DFT results

crystal; system; theory; remark; result
a-SiO2 with a surface OH coverage of 4.1 per nm²; inhibitor layer of chlorotrimethylsilane (bound by SiMe3Cl + H* → SiC3H9* + HCl), surface cell area 1.45 nm²; ωB97M-V//r2SCAN+rVV10; "r2SCAN+rVV10 missed its lab check on layers' densities and losses; one patch of a glass that a learned potential made; the slab has a lower form; this layer may not form"; saturation coverage θ_sat (filled until no sites remain or further molecules gain over 0.5 eV less than the first) 3.4 molecules per nm²
a-HfO2 with a surface OH coverage of 6.7 per nm²; inhibitor layer of benzenethiol (bound by PhSH + OH* → C6H5S* + H2O), surface cell area 1.19 nm²; HSE06-D3(BJ)//r2SCAN+rVV10; "r2SCAN+rVV10 missed its lab check on layers' densities and losses; one patch of a glass that a learned potential made; the full layer is unfavourable at 200 °C and 100 Pa"; saturation coverage θ_sat (filled until no sites remain or further molecules gain over 0.7 eV less than the first) 4.2 molecules per nm²
bare (0001) face of ruthenium; inhibitor layer of acetone (bound by acetone → C3H5O* + ½ H2), surface cell area 1.57 nm²; rev-vdW-DF2//r2SCAN+rVV10; r2SCAN+rVV10 missed its lab check on layers' densities and losses; saturation coverage θ_sat (filled until no sites remain or further molecules gain over 1.0 eV less than the first) 4.4 molecules per nm²
a-Al2O3 with a surface OH coverage of 7.2 per nm²; inhibitor layer of butyl(dimethylamino)dimethylsilane (bound by SiMe2(nBu)(NMe2) + H* → SiC6H15* + C2H7N), surface cell area 1.11 nm²; rev-vdW-DF2//r2SCAN+rVV10; "r2SCAN+rVV10 missed its lab check on layers' densities and losses; one patch of a glass that a learned potential made; the slab has a lower form"; saturation coverage θ_sat (filled until no sites remain or further molecules gain over 0.5 eV less than the first) 2.7 molecules per nm²
bare W(110); inhibitor layer of trimethylamine (bound by NMe3 → C3H8N* + ½ H2), 1.48 nm² cell; RPBE//r2SCAN+rVV10; "r2SCAN+rVV10 missed its lab check on layers' densities and losses; its electronic state is in doubt"; saturation coverage θ_sat (filled until no sites remain or further molecules gain over 1.2 eV less than the first) 2.7 molecules per nm²
TiN (100), bare; inhibitor layer of butanethiol (bound by BuSH → C4H9S* + ½ H2), surface cell area 1.78 nm²; r2SCAN+rVV10; "this method missed its lab check on layers' densities and losses; its electronic state is in doubt"; saturation coverage θ_sat (filled until no sites remain or further molecules gain over 0.7 eV less than the first) 5.6 molecules per nm²
bare Cu(111); inhibitor layer of methoxytrimethylsilane (bound by SiMe3(OMe) → SiC4H11O* + ½ H2), 1.48 nm² cell; rev-vdW-DF2//r2SCAN+rVV10; "r2SCAN+rVV10 missed its lab check on layers' densities and losses; the full layer is bonded otherwise than a lone molecule; the full layer is unfavourable at 200 °C and 100 Pa; this layer may not form"; saturation coverage θ_sat (filled until no sites remain or further molecules gain over 0.5 eV less than the first) 2.7 molecules per nm²
bare (110) face of molybdenum; inhibitor layer of FC6H4NH2 (bound by FC6H4NH2 → C6H5NF* + ½ H2), surface cell area 1.54 nm²; optB88-vdW//r2SCAN+rVV10; "r2SCAN+rVV10 missed its lab check on layers' densities and losses; the full layer is bonded otherwise than a lone molecule"; saturation coverage θ_sat (filled until no sites remain or further molecules gain over 2.0 eV less than the first) 2.6 molecules per nm²
beta-Si3N4 (0001) with 6.0 OH and 6.0 NH groups per nm²; inhibitor layer of butanal (bound by butanal + H* → C4H9O*), surface cell area 1.50 nm²; HSE06-D3(BJ)//r2SCAN+rVV10; "r2SCAN+rVV10 missed its lab check on layers' densities and losses; the slab has a lower form; this layer may not form"; saturation coverage θ_sat (filled until no sites remain or further molecules gain over 0.5 eV less than the first) 5.3 molecules per nm²